Sc2GaAl3N6 [C2/m], C2/m order with 43% unlike pairs by LAK (remark: doubtful: it includes the strain energy of another functional's geometry) -> total energy with respect to the C2/m configuration with 57% unlike-atom pairs -32.04 meV atom⁻¹